First-principles data

We ran HSE06 on r2SCAN+rVV10 geometries on Nd-doped zinc-blende GaN (16.7% of cations replaced) (no applied stress, one SQS realization with cell contents Ga₄₀Nd₈N₄₈) (remark: this method missed its lab check; 4f levels left out) and found that its theoretical band gap E_g (counting any defect levels) is 2.80 eV. We ran DFT-HSE06 on polar orthorhombic ZrO₂ (space group 29) with cation-site Bi at 6.25% and compensating O vacancies on 1.56% of the O sublattice (no applied stress, one SQS realization with cell contents Zr₃₀Bi₂O₆₃) (remark: not checked against measurements) and found that its theoretical band gap E_g (counting any defect levels) is 3.77 eV. We ran DFT-HSE06 on P21/c HfO₂ with 3.12% of the cations replaced by Al and 3.12% by Ta (no applied stress, one SQS realization with cell contents Hf₃₀AlTaO₆₄) (remark: not checked against measurements) and found that its theoretical band gap E_g (counting any defect levels) is 5.27 eV. We ran HSE06 on r2SCAN+rVV10 geometries on wurtzite GaN doped with Ge (12.5% of cation sites), charge-compensated by cation vacancies (4.17% of cation sites) (0 GPa, one Ga₄₀Ge₆N₄₈ quasirandom supercell, lowest of the unconstrained ferroelectric switching paths found, 48 formula units) and found that its theoretical band gap E_g (at the transition state) is 2.16 eV. When the tetragonal polymorph of HfO₂ (P42/nmc) with cerium replacing 6.25% of the host cations (coherent with the (111) plane of the polar phase at -3% biaxial strain, in its own most stable orientation, one SQS supercell (Hf₃₀Ce₂O₆₄)) is calculated with HSE06 on r2SCAN+rVV10 geometries (remark: not checked against measurements; the tetragonal cell is distorted, and is tetragonal only on average), the theoretical band gap E_g (counting any defect levels) is 4.01 eV. When sphalerite-type GaN with 18.8% Zn occupancy of the cation sites and a compensating vacancy fraction of 6.25% on the N sites (no applied stress, one SQS realization with cell contents Ga₃₉Zn₉N₄₅) is calculated with HSE06 on r2SCAN+rVV10 geometries (remark: this method missed its lab check), the theoretical band gap E_g (counting any defect levels) is 1.67 eV. We ran DFT (LDA) on planar-constrained hexagonal h-AlN with 8.33% of the cations replaced by Ca and 8.33% by Si (epitaxially strained to the (0001) plane of the wurtzite phase at -1% biaxial strain, single Al₄₀Ca₄Si₄N₄₈ SQS) (remark: the same calculation in HSE06 missed its lab check) and found that its theoretical band gap E_g (counting any defect levels) is 3.11 eV. When tetragonal (P42/nmc) ZrO2 with Gd on 6.25% of the cation sites and compensating vacancies on 1.56% of the O sites (clamped to the polar phase's (111) plane at +2% biaxial strain, in its own lowest orientation, one quasi-random Zr30Gd2O63 cell) is calculated with DFT (LDA) (remark: not checked against measurements; the tetragonal cell is distorted, and is tetragonal only on average; 4f levels left out), the theoretical band gap E_g (counting any defect levels) is 3.91 eV. We ran HSE06 on r2SCAN+rVV10 geometries on AlN, layered hexagonal, buckling suppressed by constraint, Sc dopant on 25% of cation sites (epitaxially strained to the (0001) plane of the wurtzite phase at -3% biaxial strain, single Al₃₆Sc₁₂N₄₈ SQS) (remark: this method missed its lab check) and found that its theoretical band gap E_g (counting any defect levels) is 2.95 eV. We ran HSE06 on r2SCAN+rVV10 geometries on (Ta, N) co-doped rutile TiO₂ with 1 Ta replacing Ti and 1 N replacing O in 8 formula units (space group Cm, lowest-energy configuration sampled, fully relaxed at zero pressure) (remark: not checked against measurements) and found that its theoretical band gap E_g is 3.19 eV. We ran DFT-PBEsol on sphalerite-type GaN with 12.5% Zn occupancy of the cation sites and a compensating vacancy fraction of 4.17% on the N sites (no applied stress, one SQS realization with cell contents Ga₄₂Zn₆N₄₆) (remark: the same calculation in HSE06 missed its lab check) and found that its theoretical band gap E_g (counting any defect levels) is 0.61 eV. We ran HSE06 on r2SCAN+rVV10 geometries on Al₀.₆₇Sc₀.₃₃N, layered hexagonal, buckling suppressed by constraint, Ga dopant on 16.7% of cation sites (epitaxially strained to the (0001) plane of the wurtzite phase at +2% biaxial strain, single Al₂₄Sc₁₆Ga₈N₄₈ SQS) (remark: this method missed its lab check) and found that its theoretical band gap E_g (counting any defect levels) is 2.72 eV. When polar orthorhombic ZrO₂ (space group 29) with cation-site Sr at 3.12% and compensating O vacancies on 1.56% of the O sublattice (coherent with the (001) plane of the polar phase at -3% biaxial strain, in its own most stable orientation, one SQS supercell (Zr₃₁SrO₆₃)) is calculated with HSE06 on r2SCAN+rVV10 geometries (remark: not checked against measurements), the theoretical band gap E_g (counting any defect levels) is 5.19 eV. When (B, Lu)-codoped w-AlN with B on 8.33% and Lu on 8.33% of cation sites (no applied stress, one SQS realization with cell contents Al₄₀B₄Lu₄N₄₈) is calculated with DFT-r2SCAN (remark: the same calculation in HSE06 missed its lab check), the theoretical band gap E_g (counting any defect levels) is 4.15 eV. We ran HSE06 on r2SCAN+rVV10 geometries on perovskite-phase CaTiO₃ with Hf occupying 5 of the Ti sites in 8 formula units (single SQS, zero stress, space group P1) (remark: not checked against measurements) and found that its theoretical band gap E_g is 4.55 eV. We ran DD-PBE0 on r2SCAN+rVV10 geometries on an anatase-type TiO₂–SiO₂ superlattice with (001) stacking (periodic 2/2 stack of cation planes, vanishing stress tensor, sp. gr. P21/m) (remark: not checked against measurements) and found that its theoretical band gap E_g is 4.15 eV. When Mg-doped rocksalt Al₀.₇₅Sc₀.₂₅N with 6.25% cation substitution and charge-compensating vacancies on 2.08% of the nitrogen sites (no applied stress, one SQS realization with cell contents Al₃₃Sc₁₂Mg₃N₄₇) is calculated with r2SCAN+rVV10 (remark: the same calculation in HSE06 missed its lab check), the theoretical band gap E_g (counting any defect levels) is 1.25 eV. We ran HSE06 on r2SCAN+rVV10 geometries on wurtzite Al0.67Sc0.33N with Gd on 4.17% of the cation sites (stress-free, one quasi-random Al30Sc16Gd2N48 cell, lowest unconstrained path found for polarization reversal in 48 formula units) (remark: 4f levels left out) and found that its theoretical band gap E_g (at the transition state) is 3.69 eV. When Nd-doped zinc-blende GaN (4.17% of cations replaced) (no applied stress, one SQS realization with cell contents Ga₄₆Nd₂N₄₈) is calculated with DFT-PBEsol (remark: the same calculation in HSE06 missed its lab check; 4f levels left out), the theoretical band gap E_g (counting any defect levels) is 1.72 eV. We ran HSE06 on r2SCAN+rVV10 geometries on Co-substituted m-phase Hf₀.₅Zr₀.₅O₂ (P21/c) with a Co cation fraction of 9.38% and a compensating O-vacancy fraction of 4.69% (no applied stress, one SQS realization with cell contents Zr₁₅Hf₁₄Co₃O₆₁) (remark: not checked against measurements) and found that its theoretical band gap E_g (counting any defect levels) is 4.16 eV. We ran HSE06 on r2SCAN+rVV10 geometries on polar orthorhombic Hf₀.₅Zr₀.₅O₂ (space group 29) with cation-site Mg at 3.12% and compensating O vacancies on 1.56% of the O sublattice ((001) film, +2% biaxial strain, one Zr₁₆Hf₁₅MgO₆₃ SQS, lowest-barrier unconstrained switching path found, 32 f.u.) and found that its theoretical band gap E_g (at the transition state) is 5.27 eV. When Be-substituted wurtzite ZnO (33.3% cation-site substitution) (no applied stress, one SQS realization with cell contents Zn₃₂Be₁₆O₄₈) is calculated with r2SCAN+rVV10 (remark: the same calculation in HSE06 missed its lab check), the theoretical band gap E_g (counting any defect levels) is 2.36 eV. When Ta/N co-substituted polar orthorhombic HfO₂, Ta at 3.12% of the cation sublattice and N at 1.56% of the anion sublattice (no applied stress, one SQS realization with cell contents Hf₃₁TaO₆₃N) is calculated with HSE06 on r2SCAN+rVV10 geometries (remark: not checked against measurements), the theoretical band gap E_g (counting any defect levels) is 5.11 eV. We ran HSE06 on r2SCAN+rVV10 geometries on GaN, layered hexagonal, buckling suppressed by constraint, Y dopant on 8.33% of cation sites (epitaxially strained to the (0001) plane of the wurtzite phase at +2% biaxial strain, single Ga₄₄Y₄N₄₈ SQS) (remark: this method missed its lab check) and found that its theoretical band gap E_g (counting any defect levels) is 2.76 eV.